orthorhombic Zn<sub>2</sub>Ag<sub>3</sub> [Immm, no. 71] | DFT-r2SCAN | mean Ag Bader volume: 17.6 Å³ | mean Zn Bader volume: 13.3 Å³
hexagonal BiGa<sub>5</sub>In<sub>5</sub> [P-6m2, no. 187] | DFT-r2SCAN | mean In Bader volume: 26.2 Å³ | mean Ga Bader volume: 19.9 Å³ | mean Bi Bader volume: 35.1 Å³
trigonal Nb<sub>6</sub>CsS<sub>8</sub> [P-3, no. 147] | DFT-r2SCAN | mean Cs Bader volume: 30.1 Å³ | mean Nb Bader volume: 13.5 Å³ | mean S Bader volume: 21.5 Å³
MgFe3O(PO4)3 [P21/m] | r2SCAN+U | mean Mg Bader volume: 5.7 Å³ | mean Fe Bader volume: 8.1 Å³ | mean P Bader volume: 2.8 Å³ | mean O Bader volume: 14.9 Å³
orthorhombic Au<sub>2</sub>La<sub>5</sub>Ge<sub>2</sub> [Cmce, no. 64] | DFT-r2SCAN | mean La Bader volume: 24.7 Å³ | mean Au Bader volume: 37.0 Å³ | mean Ge Bader volume: 31.5 Å³
monoclinic Hf<sub>2</sub>MgNa<sub>2</sub>S<sub>6</sub> [C2/m, no. 12] | DFT-r2SCAN | mean Na Bader volume: 9.3 Å³ | mean Mg Bader volume: 5.7 Å³ | mean Hf Bader volume: 12.1 Å³ | mean S Bader volume: 31.4 Å³
Na2Ba3Pd [Cmmm] | DFT-r2SCAN | mean Na Bader volume: 48.4 Å³ | mean Ba Bader volume: 48.2 Å³ | mean Pd Bader volume: 45.5 Å³
monoclinic Ra<sub>2</sub>P<sub>7</sub>I [P2<sub>1</sub>/m, no. 11] | r2SCAN+rVV10 | mean Ra Bader volume: 31.4 Å³ | mean P Bader volume: 24.7 Å³ | mean I Bader volume: 44.2 Å³
trigonal SnFe<sub>5</sub> [P-3m1, no. 164] | DFT-r2SCAN | mean Fe Bader volume: 12.2 Å³ | mean Sn Bader volume: 17.6 Å³
tetragonal GaCd<sub>2</sub>AgTe<sub>4</sub> [I-42m, no. 121] | r2SCAN+rVV10 | mean Ag Bader volume: 25.7 Å³ | mean Cd Bader volume: 24.3 Å³ | mean Ga Bader volume: 18.1 Å³ | mean Te Bader volume: 41.6 Å³
farringtonite-type cobalt phosphate [P2<sub>1</sub>/c, no. 14] | r2SCAN+U | mean Co Bader volume: 10.6 Å³ | mean P Bader volume: 2.8 Å³ | mean O Bader volume: 15.1 Å³
ZrPdZn2 [Cmcm] | DFT-r2SCAN | mean Zr Bader volume: 15.4 Å³ | mean Pd Bader volume: 20.3 Å³ | mean Zn Bader volume: 15.0 Å³